Relaxed structures from a DFT study of Zr on Si's site next to Zr on Si's site in SiO2 (P3221)

They can include metastable forms and reference structures, such as a clean host or a free molecule. Learned potentials proposed many of the starting structures, and made any amorphous part.

A periodic cell (O96Si46Zr2, charge +1, net moment 1 μB), relaxed in HSE06:
144
Lattice="-12.4556 4.3147 0 -2.4911 -12.9442 0 7.4733 4.3147 10.9336" pbc="T T T"
Si -3.629 -6.315 0.008
Si -8.772 2.189 0.007
Si -13.415 -6.246 0.06
Si -1.278 -2 0.104
O -4.811 -10.723 0.237
O -11.901 -6.058 0.546
O -7.091 -6.133 0.587
O -2.193 -5.896 0.616
O -4.799 -1.766 0.669
O -9.714 -1.738 0.714
O -7.384 2.415 0.786
O 0.066 -1.522 0.892
O -9.936 1.727 1.031
O -4.83 1.76 1.011
O -12.194 -2.465 1.108
O -7.255 -2.545 1.054
O -9.522 -6.811 1.207
O -4.617 -6.806 1.203
O -2.369 -2.511 1.155
Zr -1.095 1.091 1.211
O -1.879 -10.913 1.349
Si -1.187 -6.49 1.735
Si -6.116 -6.596 1.789
Si -10.993 -6.541 1.802
Si -3.835 -2.329 1.83
Si -8.645 -2.248 1.81
Si -6.208 2.018 1.815
Si -11.238 2.124 1.876
O -1.811 -7.88 2.254
O -6.579 -8.01 2.413
O -4.323 -3.747 2.401
O -11.583 -7.884 2.47
O -9.133 -3.608 2.517
O -4.176 -10.308 2.632
O 0.636 -3.514 2.561
O -6.585 0.663 2.592
O -1.715 0.112 2.724
O -10.994 -5.391 2.929
O -8.469 -1.117 2.944
O -6.011 3.212 2.879
O -6.124 -5.5 2.978
O -1.065 -5.457 2.966
O 1.524 -1.048 2.953
O -3.812 -1.309 3.082
Zr -2.93 -8.831 3.476
Si -7.511 -8.664 3.561
Si -10.048 -4.299 3.648
Si -5.202 -4.345 3.622
Si -9.941 4.341 3.636
Si -0.178 -4.331 3.695
Si -7.545 -0.028 3.686
Si -2.832 -0.269 3.829
O -8.384 -7.525 4.286
O -6.114 -3.209 4.308
O -3.917 -7.489 4.421
O -10.969 -3.205 4.384
O -3.67 0.989 4.376
O -8.502 1.069 4.374
O 1.588 1.055 4.445
O -1.17 -3.327 4.469
O -9.125 -5.033 4.746
O 0.857 -4.998 4.738
O -8.959 3.62 4.678
O -4.071 3.56 4.654
O -1.732 -9.482 4.816
O -4.229 -4.922 4.771
O -6.644 -0.71 4.836
O -2.018 -0.893 5.057
Si -8.614 -6.402 5.415
Si -3.655 2.215 5.433
Si 1.311 -6.357 5.486
Si -3.799 -6.291 5.5
Si -6.177 -2.106 5.487
Si -8.608 2.257 5.457
Si -1.306 -2.214 5.626
Si 1.375 2.183 5.573
O -2.283 -6.164 6.025
O -2.149 2.405 6.012
O -7.248 -6.068 6.198
O -4.735 -1.896 6.185
O 0.156 -1.824 6.17
O -7.2 2.5 6.194
O -9.753 -1.788 6.265
O 2.767 2.555 6.295
O 2.702 -2.439 6.526
O -7.214 5.98 6.467
O 0.195 -6.813 6.557
O -7.252 -2.579 6.6
O 0.302 1.675 6.665
O -4.671 1.939 6.654
O -4.746 -6.61 6.766
O -2.272 -2.741 6.806
Si -1.256 -6.551 7.207
Si 1.277 -2.248 7.249
Si -1.167 2 7.248
Si -8.638 -2.23 7.342
Si 3.887 1.944 7.282
Si -6.122 2.141 7.331
Si -6.227 -6.476 7.373
Si -3.722 -2.312 7.377
O 0.815 -3.629 7.938
O 3.343 0.588 7.949
O -1.743 -7.886 7.962
O -1.704 0.679 7.983
O -4.178 5.067 8.024
O 3.321 -7.867 8.144
O -4.319 -3.602 8.118
O -6.549 0.772 8.056
O -1.183 -5.333 8.264
O -1.1 3.225 8.298
O 4.05 -5.367 8.416
O -3.572 -1.096 8.429
O 1.384 -1.105 8.379
O -6.078 3.329 8.432
O -6.234 -5.356 8.542
O 4.201 2.993 8.474
Si -0.204 -4.29 8.998
Si 2.312 -8.631 9.124
Si -7.482 0.047 9.145
Si -2.612 -0.001 9.127
Si 2.347 -0.02 9.07
Si -0.183 4.32 9.05
Si -5.103 4.39 9.15
Si -5.217 -4.313 9.23
O 1.109 -7.69 9.625
O 1.446 1.136 9.732
O -1.075 -3.18 9.77
O -3.518 1.136 9.824
O -1.138 5.384 9.795
O 4.012 -3.21 9.887
O -5.976 5.561 9.887
O -6.125 -3.221 10.015
O 0.683 -5.081 10.086
O -1.654 -0.68 10.24
O 3.238 -0.705 10.22
O -6.505 -0.638 10.235
O 0.755 3.617 10.161
O -4.17 3.669 10.241
O -4.243 -5.044 10.281
O 5.702 3.82 10.474
Si 1.111 -6.48 10.716
Si -1.099 -2.038 10.91
Si -3.652 2.302 10.927
Si 1.263 2.265 10.867

A periodic cell (O96Si46Zr2), relaxed in HSE06:
144
Lattice="-12.4556 4.3147 0 -2.4911 -12.9442 0 7.4733 4.3147 10.9336" pbc="T T T"
Si -8.576 -6.352 0.008
Si -3.636 -6.334 0.037
Si -13.383 -6.244 0.001
Si -1.281 -2.039 0.084
O -4.833 -10.583 0.243
O -11.885 -6.005 0.547
O -7.099 -6.125 0.628
O -2.184 -5.94 0.615
O -9.701 -1.769 0.68
O -4.786 -1.788 0.688
O -7.311 2.454 0.7
O 0.137 -1.741 0.789
O -4.796 1.748 1.018
O -12.172 -2.461 1.106
O -7.249 -2.544 1.058
O -9.819 1.763 1.091
O -1.806 -11.065 1.24
O -9.531 -6.818 1.229
O -4.622 -6.794 1.241
O -2.351 -2.545 1.183
Zr -3.696 -11.298 1.631
Si -1.163 -6.496 1.742
Si -6.115 -6.584 1.833
Si -11.01 -6.525 1.807
Si -3.812 -2.357 1.843
Si -8.645 -2.245 1.805
Si -6.188 2.031 1.78
Si -11.197 2.094 1.849
O -1.747 -7.864 2.323
O -6.595 -7.997 2.438
O -4.325 -3.777 2.409
O -11.602 -7.869 2.474
O -9.131 -3.592 2.544
O -1.841 0.06 2.528
O -6.618 0.684 2.547
O 0.783 -3.556 2.599
O -10.991 -5.381 2.942
O -1.037 -5.414 2.936
O -8.487 -1.094 2.924
O 1.468 -1.027 2.908
O -6.013 3.212 2.864
O -3.957 -10.031 3.033
O -6.128 -5.488 3.026
O -3.839 -1.379 3.136
Si -7.521 -8.671 3.573
Si -5.225 -4.3 3.647
Si -10.03 4.377 3.604
Zr -2.862 -8.619 3.72
Si -10.046 -4.299 3.668
Si -0.128 -4.32 3.684
Si -2.825 -0.279 3.745
Si -7.574 0.012 3.656
O -8.406 -7.538 4.296
O -6.154 -3.136 4.265
O -3.647 0.988 4.318
O -8.53 1.128 4.319
O 1.476 1.139 4.338
O -1.11 -3.279 4.422
O -10.966 -3.213 4.418
O -4.072 -7.315 4.472
O -4.109 3.542 4.677
O -9.092 3.662 4.708
O -9.127 -5.045 4.762
O 0.841 -5.011 4.772
O -6.68 -0.651 4.826
O -4.287 -4.781 4.877
O -1.925 -0.826 4.958
O -1.661 -9.351 5.053
Si -8.602 -6.413 5.428
Si -3.667 2.179 5.412
Si -8.656 2.289 5.433
Si 1.301 -6.364 5.518
Si -6.201 -2.052 5.468
Si -3.856 -6.171 5.569
Si -1.263 -2.153 5.562
Si 1.351 2.176 5.576
O -2.299 -6.147 6.006
O -2.203 2.383 6.077
O -7.212 -6.075 6.171
O -4.76 -1.855 6.18
O 0.183 -1.783 6.162
O 2.798 2.38 6.239
O -7.237 2.524 6.158
O -9.77 -1.778 6.296
O 2.698 -2.469 6.527
O -7.158 5.962 6.517
O 0.171 -6.811 6.578
O -7.268 -2.544 6.579
O 0.277 1.608 6.647
O -4.728 1.841 6.584
O -2.26 -2.67 6.717
O -4.728 -6.534 6.874
Si -1.286 -6.534 7.205
Si -3.714 -2.325 7.325
Si 1.278 -2.244 7.252
Si 3.909 1.895 7.287
Si -1.175 1.958 7.26
Si -6.158 2.108 7.283
Si -6.245 -6.449 7.403
Si -8.648 -2.248 7.358
O 0.78 -3.616 7.934
O -1.77 -7.86 7.974
O -4.232 -3.699 7.98
O 3.406 0.544 8.001
O -1.705 0.634 8
O -6.627 0.76 8.025
O -4.201 5.094 8.043
O 3.323 -7.911 8.102
O -1.24 -5.29 8.233
O -1.065 3.183 8.311
O -3.565 -1.161 8.443
O 1.408 -1.112 8.39
O 4.107 3.03 8.404
O -6.053 3.286 8.382
O 4.033 -5.403 8.454
O -6.273 -5.305 8.541
Si -0.242 -4.281 8.99
Si 2.333 -8.677 9.118
Si -5.161 -4.303 9.145
Si -2.624 -0.042 9.137
Si 2.37 -0.033 9.097
Si -0.176 4.303 9.06
Si -5.131 4.367 9.14
Si -7.515 0.039 9.159
O 1.16 -7.693 9.629
O 1.46 1.131 9.735
O -1.083 -3.161 9.782
O -5.955 -3.087 9.818
O -3.539 1.103 9.81
O -1.144 5.347 9.816
O 3.969 -3.215 9.893
O -6.071 5.459 9.879
O 0.612 -5.11 10.06
O -4.227 -5.058 10.219
O -4.163 3.642 10.205
O 0.783 3.613 10.161
O -1.664 -0.682 10.271
O 3.226 -0.715 10.27
O -6.525 -0.597 10.266
O 5.699 3.691 10.374
Si 1.128 -6.478 10.701
Si -3.649 2.284 10.904
Si 1.283 2.259 10.876
Si -1.26 6.516 10.92

A periodic cell (O96Si46Zr2, charge +1, net moment 1 μB), relaxed in DD-r2SCAN (41.7% exact exchange):
144
Lattice="-12.2604 4.2471 0 -2.4521 -12.7414 0 7.3562 4.2471 10.7833" pbc="T T T"
Si -3.548 -6.181 0.005
Si -8.615 2.181 0.013
Si -13.214 -6.095 0.114
Si -1.249 -1.979 0.086
O -4.666 -10.571 0.215
O -11.685 -5.974 0.518
O -6.934 -6.022 0.556
O -2.108 -5.775 0.575
O -4.664 -1.725 0.618
O -9.482 -1.689 0.667
O -7.208 2.381 0.735
O 0.1 -1.488 0.84
O -7.071 -2.503 1.09
O -11.936 -2.373 1.117
O -9.731 1.692 1.06
O -4.683 1.736 1.055
O -9.33 -6.7 1.208
O -4.497 -6.694 1.208
O -2.289 -2.507 1.159
Zr -1.004 1.028 1.175
O -1.841 -10.617 1.43
Si -1.138 -6.384 1.7
Si -10.801 -6.462 1.775
Si -5.997 -6.504 1.765
Si -3.756 -2.315 1.795
Si -8.479 -2.23 1.793
Si -6.083 1.969 1.798
Si -11.054 2.075 1.849
O -1.756 -7.78 2.148
O -6.482 -7.914 2.347
O -4.282 -3.718 2.329
O -11.403 -7.803 2.402
O -9.004 -3.59 2.442
O 0.587 -3.481 2.493
O -6.496 0.612 2.524
O -4.158 -10.19 2.625
O -1.671 0.037 2.648
O -10.839 -5.344 2.915
O 1.474 -1.05 2.941
O -5.934 3.134 2.883
O -6.042 -5.445 2.967
O -1.077 -5.402 2.959
O -8.358 -1.138 2.954
O -3.758 -1.328 3.058
Zr -2.866 -8.711 3.384
Si -7.401 -8.521 3.515
Si -5.136 -4.273 3.571
Si -9.913 -4.228 3.593
Si -7.448 -0.022 3.642
Si -9.809 4.287 3.585
Si -0.213 -4.255 3.651
Si -2.783 -0.273 3.762
O -8.257 -7.362 4.202
O -6.036 -3.127 4.223
O -3.832 -7.347 4.321
O -10.821 -3.109 4.274
O -3.603 1.004 4.255
O -8.384 1.108 4.271
O 1.525 1.102 4.321
O -1.197 -3.24 4.39
O -4.008 3.543 4.619
O -9.008 -4.912 4.719
O 0.819 -4.872 4.708
O -4.161 -4.81 4.719
O -8.853 3.624 4.668
O -1.676 -9.251 4.773
O -6.565 -0.659 4.813
O -1.999 -0.843 5.023
Si -8.446 -6.266 5.347
Si -3.565 2.189 5.337
Si -3.702 -6.177 5.409
Si 1.305 -6.231 5.403
Si -6.072 -2.054 5.415
Si -8.458 2.254 5.385
Si 1.388 2.2 5.476
Si -1.296 -2.163 5.567
O -2.194 -6.048 5.919
O -2.057 2.361 5.882
O -7.063 -5.927 6.071
O -4.629 -1.855 6.076
O -9.55 -1.754 6.132
O 0.175 -1.809 6.075
O -7.033 2.478 6.067
O 2.809 2.506 6.136
O -7.013 5.893 6.443
O 0.245 -6.707 6.502
O -7.096 -2.548 6.548
O 2.704 -2.403 6.474
O 0.364 1.69 6.596
O -4.541 1.877 6.565
O -4.614 -6.489 6.692
O -2.231 -2.702 6.753
Si -1.213 -6.468 7.112
Si -1.116 1.965 7.137
Si -8.496 -2.217 7.24
Si 1.271 -2.239 7.158
Si 3.855 1.889 7.177
Si -5.993 2.076 7.208
Si -6.096 -6.366 7.263
Si -3.675 -2.262 7.299
O -1.723 -7.808 7.814
O 0.802 -3.621 7.808
O 3.271 0.542 7.796
O -1.65 0.642 7.84
O -6.468 0.711 7.879
O -4.122 4.972 7.85
O 3.237 -7.787 7.992
O -4.344 -3.486 8.064
O -1.168 -5.297 8.205
O -1.112 3.157 8.209
O 3.959 -5.319 8.338
O -3.532 -1.055 8.334
O 1.344 -1.124 8.302
O -5.956 3.219 8.337
O 4.078 2.916 8.391
O -6.154 -5.297 8.466
Si -0.201 -4.233 8.894
Si 2.291 -0.014 8.941
Si -0.202 4.262 8.924
Si 2.242 -8.507 8.998
Si -7.38 0.048 9.005
Si -2.564 0.028 8.998
Si -5.014 4.322 8.999
Si -5.204 -4.222 9.17
O 1.078 -7.541 9.495
O -1.058 -3.095 9.613
O 1.406 1.16 9.562
O -1.138 5.358 9.618
O 3.949 -3.113 9.714
O -3.451 1.184 9.653
O -5.896 5.485 9.701
O 0.685 -4.966 10.004
O -6.14 -3.181 9.997
O -6.393 -0.591 10.096
O -1.628 -0.626 10.126
O 3.179 -0.642 10.109
O 0.713 3.601 10.062
O -4.069 3.684 10.113
O -4.208 -4.915 10.205
O 5.597 3.754 10.331
Si 1.139 -6.361 10.596
Si 1.265 2.257 10.718
Si -1.057 -1.978 10.758
Si -3.546 2.322 10.77

A periodic cell (O96Si46Zr2), relaxed in DD-r2SCAN (41.7% exact exchange):
144
Lattice="-12.2604 4.2471 0 -2.4521 -12.7414 0 7.3562 4.2471 10.7833" pbc="T T T"
Si -8.431 -6.22 0
Si -3.56 -6.204 0.041
Si -13.155 -6.123 -0.001
Si -1.247 -1.974 0.098
O -4.716 -10.384 0.181
O -11.661 -5.909 0.523
O -6.949 -6.024 0.583
O -2.105 -5.842 0.596
O -9.494 -1.731 0.64
O -4.661 -1.74 0.66
O -7.137 2.413 0.656
O -12.085 2.568 0.768
O -7.081 -2.501 1.091
O -11.928 -2.418 1.128
O -4.653 1.731 1.056
O -9.615 1.75 1.121
O -1.735 -10.916 1.234
O -9.342 -6.708 1.229
O -4.514 -6.686 1.247
O -2.275 -2.519 1.195
Zr -3.625 -11.201 1.546
Si -1.124 -6.423 1.728
Si -6.01 -6.493 1.802
Si -10.821 -6.447 1.783
Si -3.736 -2.335 1.826
Si -8.492 -2.227 1.788
Si -6.065 1.98 1.766
Si -11.006 2.053 1.838
O -1.719 -7.794 2.249
O -4.275 -3.746 2.348
O -6.509 -7.897 2.374
O -11.419 -7.793 2.408
O -9.005 -3.574 2.474
O 0.744 -3.539 2.518
O -1.828 -0.003 2.485
O -6.523 0.63 2.483
O -1.038 -5.379 2.943
O -10.833 -5.341 2.938
O -8.379 -1.11 2.93
O 1.432 -1.045 2.932
O -5.939 3.129 2.871
O -3.911 -9.956 2.959
O -6.059 -5.422 2.999
O -3.794 -1.397 3.133
Si -7.418 -8.529 3.53
Zr -2.852 -8.523 3.638
Si -0.149 -4.252 3.635
Si -9.911 -4.231 3.619
Si -5.163 -4.235 3.593
Si -7.469 0.01 3.615
Si -9.875 4.314 3.568
Si -2.8 -0.278 3.709
O -8.292 -7.384 4.218
O -6.074 -3.065 4.189
O -3.613 0.995 4.241
O -8.401 1.149 4.239
O -1.111 -3.182 4.327
O -10.82 -3.122 4.316
O 1.464 1.172 4.261
O -4.028 -7.188 4.374
O -4.041 3.526 4.64
O -9 -4.923 4.738
O 0.817 -4.884 4.744
O -8.946 3.65 4.691
O -4.227 -4.687 4.818
O -6.584 -0.613 4.796
O -1.904 -0.769 4.934
O -1.646 -9.162 5.007
Si -3.579 2.166 5.338
Si -8.445 -6.283 5.362
Si 1.296 -6.24 5.441
Si -6.08 -2.008 5.399
Si -8.489 2.277 5.372
Si -3.776 -6.073 5.476
Si -1.217 -2.09 5.489
Si 1.363 2.183 5.507
O -2.225 -6.059 5.881
O 0.238 -1.746 6.046
O -2.103 2.351 5.95
O -7.059 2.492 6.049
O -7.041 -5.963 6.056
O -4.633 -1.822 6.067
O 2.813 2.385 6.135
O -9.564 -1.756 6.172
O 0.211 -6.699 6.522
O -7.098 -2.515 6.53
O 2.715 -2.429 6.486
O -4.586 1.828 6.541
O -6.986 5.887 6.484
O 0.336 1.597 6.595
O -2.167 -2.623 6.659
O -4.606 -6.448 6.791
Si -1.257 -6.452 7.099
Si -3.628 -2.3 7.228
Si 1.282 -2.225 7.16
Si -1.129 1.914 7.158
Si 3.87 1.862 7.205
Si -6.026 2.064 7.194
Si -6.116 -6.365 7.296
Si -8.49 -2.23 7.262
O -1.754 -7.775 7.835
O -4.161 -3.669 7.847
O 0.75 -3.593 7.792
O 3.327 0.51 7.856
O -1.683 0.592 7.853
O -6.515 0.715 7.889
O -4.142 4.983 7.896
O 3.257 -7.816 7.978
O -1.255 -5.235 8.141
O -1.07 3.104 8.235
O 1.372 -1.129 8.322
O -5.97 3.21 8.315
O -6.165 -5.256 8.449
O 3.959 -5.337 8.363
O -3.522 -1.162 8.359
O 4.031 2.945 8.364
Si -0.276 -4.203 8.86
Si -0.197 4.242 8.942
Si 2.273 -8.529 9.016
Si -5.084 -4.224 9.022
Si -7.407 0.048 9.036
Si -2.597 -0.025 9.011
Si 2.317 -0.025 8.979
Si -5.061 4.315 9.021
O 1.114 -7.53 9.483
O -1.099 -3.053 9.6
O -5.872 -2.992 9.64
O -3.497 1.139 9.638
O 1.425 1.155 9.581
O 3.898 -3.114 9.721
O -1.151 5.311 9.651
O -5.98 5.439 9.711
O 0.555 -4.98 9.97
O -4.166 -4.924 10.128
O -4.107 3.643 10.114
O 0.748 3.6 10.067
O -1.648 -0.614 10.165
O 3.178 -0.648 10.166
O -6.435 -0.546 10.164
O 5.595 3.701 10.297
Si 1.12 -6.334 10.56
Si 1.282 2.253 10.738
Si -3.571 2.282 10.758
Si -1.218 6.445 10.778

A periodic cell (O96Si46Zr2, charge +1, net moment 1 μB), relaxed in r2SCAN:
144
Lattice="-12.2978 4.2601 0 -2.4596 -12.7802 0 7.3787 4.2601 10.8319" pbc="T T T"
Si -3.562 -6.198 0.008
Si -8.614 2.203 0.003
Si -13.232 -6.117 0.089
Si -1.239 -1.976 0.082
O -4.653 -10.495 0.22
O -11.69 -5.978 0.503
O -6.942 -6.033 0.536
O -2.099 -5.805 0.571
O -9.491 -1.697 0.639
O -4.65 -1.722 0.612
O -7.176 2.405 0.697
O 0.142 -1.498 0.814
O -7.069 -2.516 1.127
O -9.706 1.69 1.084
O -4.648 1.743 1.11
O -9.339 -6.734 1.235
O -4.505 -6.734 1.227
O -2.263 -2.525 1.183
O -11.952 -2.403 1.152
Zr -1.013 1.065 1.211
O -1.789 -10.717 1.432
Si -1.14 -6.426 1.72
Si -10.834 -6.498 1.788
Si -6.024 -6.531 1.773
Si -3.749 -2.328 1.809
Si -8.509 -2.248 1.8
Si -6.09 1.967 1.812
Si -11.065 2.06 1.85
O -1.765 -7.842 2.158
O -4.281 -3.748 2.335
O -6.53 -7.952 2.351
O -11.441 -7.866 2.391
O -9.044 -3.63 2.431
O 0.604 -3.543 2.456
O -6.528 0.582 2.504
O -4.185 -10.224 2.568
O -1.639 0.014 2.688
O -5.985 3.124 2.933
O -6.081 -5.465 2.991
O -10.894 -5.389 2.959
O -1.103 -5.439 2.997
O -8.423 -1.155 2.987
O 1.467 -1.097 2.989
O -3.769 -1.335 3.088
Zr -2.925 -8.752 3.391
Si -7.453 -8.542 3.545
Si -5.159 -4.283 3.59
Si -9.96 -4.244 3.612
Si -9.855 4.292 3.603
Si -0.216 -4.266 3.653
Si -7.491 -0.022 3.652
Si -2.788 -0.266 3.796
O -8.331 -7.374 4.222
O -6.074 -3.116 4.222
O -3.884 -7.352 4.315
O -10.885 -3.103 4.27
O -3.632 1.027 4.256
O -8.433 1.137 4.26
O 1.494 1.119 4.305
O -1.202 -3.203 4.358
O 0.817 -4.855 4.748
O -4.031 3.584 4.67
O -8.892 3.669 4.729
O -1.718 -9.26 4.809
O -9.038 -4.891 4.769
O -4.182 -4.801 4.769
O -6.594 -0.633 4.848
O -2.002 -0.803 5.088
Si -8.474 -6.268 5.386
Si -3.713 -6.195 5.433
Si 1.313 -6.238 5.424
Si -6.081 -2.045 5.436
Si -3.575 2.206 5.367
Si -8.477 2.27 5.411
Si 1.38 2.212 5.489
Si -1.272 -2.149 5.579
O -2.18 -6.069 5.922
O -2.044 2.382 5.891
O -7.054 -5.941 6.077
O -4.612 -1.842 6.077
O 0.22 -1.8 6.075
O -9.549 -1.748 6.13
O -7.022 2.49 6.066
O 2.826 2.524 6.133
O 2.75 -2.436 6.537
O -7.015 5.936 6.525
O 0.273 -6.728 6.557
O -7.084 -2.561 6.6
O 0.38 1.671 6.64
O -4.529 1.863 6.623
O -4.601 -6.546 6.741
O -2.195 -2.724 6.778
Si -1.212 -6.499 7.143
Si 1.29 -2.258 7.195
Si 3.851 1.91 7.218
Si -1.117 1.956 7.171
Si -6.009 2.06 7.243
Si -6.106 -6.414 7.293
Si -3.664 -2.293 7.311
Si -8.514 -2.237 7.267
O -1.716 -7.868 7.827
O 0.792 -3.657 7.829
O 3.274 0.535 7.824
O -1.673 0.613 7.854
O -6.499 0.671 7.889
O -4.145 4.943 7.858
O 3.246 -7.851 7.988
O -4.325 -3.574 8.018
O -1.203 -5.331 8.265
O -1.129 3.142 8.271
O 3.944 -5.364 8.405
O -3.557 -1.104 8.399
O 1.337 -1.146 8.365
O -6.004 3.198 8.4
O -6.175 -5.352 8.52
O 4.015 2.945 8.458
Si -0.236 -4.231 8.935
Si 2.237 -8.519 9.04
Si -7.421 0.042 9.049
Si -2.594 0.021 9.04
Si 2.289 -0.011 8.991
Si -5.049 4.326 9.038
Si -0.203 4.269 8.965
Si -5.199 -4.246 9.176
O 1.104 -7.495 9.544
O -1.11 -3.066 9.621
O 1.383 1.174 9.599
O -1.151 5.392 9.634
O 3.927 -3.107 9.727
O -3.506 1.195 9.669
O -5.945 5.516 9.712
O -6.133 -3.151 9.95
O 0.644 -4.919 10.103
O 0.722 3.64 10.134
O -6.426 -0.559 10.178
O -1.643 -0.586 10.204
O 3.19 -0.614 10.184
O -4.098 3.715 10.185
O -4.2 -4.899 10.258
O 5.608 3.789 10.388
Si 1.147 -6.32 10.672
Si -1.068 -1.968 10.808
Si -3.564 2.327 10.818
Si 1.276 2.272 10.778

A periodic cell (O96Si46Zr2), relaxed in r2SCAN:
144
Lattice="-12.2978 4.2601 0 -2.4596 -12.7802 0 7.3787 4.2601 10.8319" pbc="T T T"
Si -8.46 -6.228 -0.001
Si -3.57 -6.219 0.036
Si -8.589 2.218 -0.001
Si -1.24 -1.972 0.089
O -4.707 -10.375 0.168
O -11.688 -5.926 0.509
O -6.956 -6.037 0.567
O -2.092 -5.862 0.579
O -9.49 -1.724 0.616
O -4.645 -1.733 0.647
O -7.123 2.432 0.638
O -12.091 2.588 0.74
O -7.073 -2.52 1.126
O -4.629 1.731 1.098
O -9.359 -6.743 1.247
O -2.251 -2.543 1.212
O -11.933 -2.423 1.154
O -9.611 1.745 1.154
O -1.726 -10.965 1.258
O -4.513 -6.723 1.263
Zr -3.637 -11.237 1.549
Si -1.119 -6.458 1.732
Si -10.859 -6.485 1.79
Si -6.028 -6.522 1.809
Si -3.732 -2.348 1.834
Si -8.514 -2.245 1.797
Si -11.033 2.045 1.843
Si -6.074 1.975 1.782
O -1.707 -7.858 2.23
O -4.28 -3.776 2.345
O -11.459 -7.854 2.4
O -6.541 -7.941 2.376
O -9.044 -3.616 2.459
O 0.733 -3.586 2.491
O -1.813 -0.022 2.498
O -6.548 0.599 2.474
O -5.982 3.12 2.917
O -3.95 -9.994 2.982
O -10.893 -5.384 2.971
O -6.095 -5.446 3.022
O -1.073 -5.42 2.977
O -8.435 -1.133 2.967
O 1.412 -1.076 2.975
O -3.81 -1.408 3.158
Si -7.459 -8.552 3.557
Zr -2.859 -8.553 3.644
Si -0.169 -4.266 3.642
Si -9.961 -4.247 3.631
Si -5.182 -4.247 3.608
Si -7.507 0.007 3.632
Si -9.92 4.321 3.587
Si -2.806 -0.273 3.731
O -8.352 -7.39 4.229
O -6.109 -3.062 4.191
O -3.639 1.016 4.241
O -8.449 1.169 4.236
O -1.139 -3.167 4.313
O -10.891 -3.116 4.302
O 1.443 1.191 4.259
O -4.043 -7.196 4.369
O -4.06 3.567 4.693
O -8.982 3.686 4.742
O -9.04 -4.907 4.784
O 0.807 -4.869 4.781
O -6.613 -0.594 4.839
O -4.235 -4.68 4.854
O -1.642 -9.16 5.041
O -1.909 -0.739 4.985
Si -8.469 -6.284 5.395
Si -6.095 -2.009 5.424
Si -3.583 2.183 5.366
Si -8.508 2.29 5.4
Si 1.3 -6.249 5.454
Si -3.774 -6.087 5.495
Si -1.214 -2.086 5.511
Si 1.378 2.203 5.526
O -2.205 -6.066 5.892
O -2.083 2.372 5.961
O -7.032 -5.963 6.058
O -4.626 -1.814 6.079
O 0.265 -1.752 6.054
O 2.856 2.403 6.13
O -7.051 2.508 6.053
O -9.566 -1.755 6.156
O 2.753 -2.455 6.544
O 0.239 -6.727 6.574
O -7.095 -2.543 6.58
O 0.366 1.604 6.644
O -4.571 1.815 6.595
O -6.975 5.914 6.557
O -2.153 -2.644 6.7
O -4.592 -6.49 6.829
Si -1.252 -6.483 7.135
Si 1.294 -2.247 7.197
Si -1.122 1.916 7.194
Si 3.883 1.867 7.244
Si -6.037 2.053 7.227
Si -6.124 -6.4 7.318
Si -8.517 -2.251 7.283
Si -3.632 -2.313 7.261
O 0.754 -3.635 7.817
O -1.754 -7.833 7.852
O -4.177 -3.699 7.87
O 3.331 0.491 7.872
O -1.68 0.568 7.87
O -6.541 0.679 7.897
O -4.159 4.964 7.892
O 3.249 -7.872 7.978
O -1.278 -5.273 8.209
O -1.096 3.099 8.301
O 3.937 -5.372 8.411
O -3.547 -1.174 8.414
O 1.355 -1.149 8.38
O 3.991 2.948 8.434
O -6.006 3.192 8.377
O -6.191 -5.3 8.502
Si -0.291 -4.212 8.909
Si 2.313 -0.024 9.021
Si -0.204 4.256 8.989
Si 2.258 -8.548 9.057
Si -5.11 -4.239 9.065
Si -7.449 0.041 9.069
Si -2.61 -0.018 9.051
Si -5.083 4.327 9.052
O 1.101 -7.52 9.519
O -1.133 -3.034 9.615
O 1.407 1.173 9.609
O 3.882 -3.109 9.733
O -5.925 -2.994 9.663
O -3.528 1.166 9.655
O -1.171 5.351 9.675
O -6.015 5.473 9.721
O 0.538 -4.953 10.066
O 0.748 3.639 10.143
O -4.179 -4.906 10.203
O -1.657 -0.58 10.237
O 3.187 -0.622 10.233
O -6.469 -0.531 10.225
O -4.114 3.69 10.175
O 5.607 3.735 10.352
Si 1.131 -6.327 10.622
Si -5.824 -1.881 10.83
Si -3.57 2.305 10.802
Si 1.294 2.269 10.793
